Computed values

[r2SCAN] calcium fluosilicate (CaSiF6) (space group Fm-3m, no. 225), neutral Si-site vacancy, relative to the pure elements, supercell of 32 atoms: ΔEf = 22.73 eV